Crystal	Space group	System	Theory	Remark	Result
Ba₂BeN₂	I4/mmm	uniaxial strain ε = +0.75% along [100]	PBEsol+D3(BJ)	-	ΔE vs. the undeformed cell 0.298 meV/atom; uniaxial stress (+ tensile, − compressive) 0.665 GPa
Ba3Sb2O8	R-3m	-	HSE06+BSE	-	binding energy Eb of the lowest-energy direct exciton 0.954 eV; energy of the lowest optically active exciton 4.012 eV; index of refraction n at a wavelength of 589 nm accounting for electron-hole attraction 1.941
NaLi₂P	R3m	-	SG4	-	enthalpy of formation -0.5 eV/atom
Ti₄N₃	Cmmm	uniaxial strain ε = -1.5% along [010]	HSEsol	-	mean atomic volume 10 A^3/atom
Ca₃Mg₃Ge₂O₂	Fmm2	-	HISS	-	mixing energy relative to Ca₃GeO and Mg₃GeO in the Imma structure 33.03 meV/atom
Zn₃NCl₂I	Pm	-	MACE-MPA-0+D3(BJ) (machine-learned potential)	-	mean atomic volume 22 A^3/atom
Ba₂CdSb₂	Cmc2₁	-	DFT-PBEsol	-	enthalpy of formation -0.9 eV/atom
SrZnW₂O₈	I4̄	-	r2SCAN+rVV10	doubtful	mh* (harmonic average over directions) 2.077 m₀
Mo₂AlRh	P4/mmm	-	DFT-PBEsol	doubtful: the cell is unstable against strain in DFT	elastic constant C11 247.3 GPa; elastic constant C12 309.1 GPa; elastic constant C13 163.2 GPa; elastic constant C33 338.3 GPa; elastic constant C44 102.3 GPa
YAgSeTe	R3̄m	-	PET-OMat-S (machine-learned potential)	-	lowest zone-centre optic mode frequency (negative when imaginary) 39.30 cm⁻¹
Na₂SrPbCl₆	R3	-	SCAN	doubtful: it includes the strain energy of another functional's geometry	enthalpy of formation -2.1 eV/atom
Ge₅C₃	Cm	ε_biax = +1% in the (001) plane	DFT (r2SCAN)	-	DOS within ~0.2 eV of EF 0.085 states/eV per atom; ΔE vs. the undeformed cell 2.103 meV/atom; mean biaxial stress (tension positive) 2.405 GPa
Sr₂Li₂CoO₂S₂	I4/mmm	uniaxial strain ε = -0.75% along [001]	OFR2	-	DOS within ~0.2 eV of EF 0.253 states/eV per atom; spin polarization near the Fermi level -61.65 %; maximum site-projected spin moment 1.337 μ_B
Sr₂AgAl	Fm3̄m	-	DFT (LDA)	-	elastic constant C44 27.85 GPa; ν_VRH 0.312; isotropic aggregate VP 3.526 km/s; polycrystalline transverse sound velocity 1.842 km/s; Debye temperature ΘD from the average sound velocity 202.6 K
HfNbZn₂	Fm3̄m	-	hybrid DFT (HSE06)	-	DOS within ~0.2 eV of EF 0.781 states/eV per atom; mean magnitude of the group velocity on the Fermi surface 3.095 10⁵ m/s
NbWAl	I4mm	-	AM05	-	DOS within ~0.2 eV of EF 0.504 states/eV per atom; mean magnitude of the group velocity on the Fermi surface 3.890 10⁵ m/s